Computed values

With r2SCAN, we obtain for an O atom (bonded to 2 Ga and 1 Zn; 2.94 Å from the defect) at interstitial H (charge -1; as a hydroxyl; nearest metals Ga at 2.5 Å, Zn at 2.5 Å, In at 2.7 Å, Zn at 3.0 Å and In at 3.1 Å) in amorphous InGaZnO4 of low density (5.24 g/cm³) (remark: such values missed their lab check; a learned potential made the glass; it may ionize in a larger cell; metals trap two of the electrons, and in HSE06 such forms are almost never as stable as charge +1; includes a lasting rearrangement of the glass) a nuclear quadrupole coupling constant C_Q of ¹⁷O of -4.71 MHz and a η (EFG) of 0.62. With HSE06 on r2SCAN geometries, we obtain for an O atom (bonded to 4 Zn; 3.82 Å from the defect) at an O vacancy holding two H (charge +2; as one H on metal and a hydroxyl; the missing O was bonded to 2 Ga and 1 Zn; nearest metals Ga at 1.8 Å, Ga at 1.9 Å, Zn at 2.3 Å, Zn at 2.7 Å and Zn at 3.6 Å) in amorphous gallium zinc oxide with an atomic Ga:Zn ratio of 1:2 (remark: such values missed their lab check; a learned potential made the glass; the sign means little, as η is near 1) a nuclear quadrupole coupling constant C_Q of ¹⁷O of -2.89 MHz.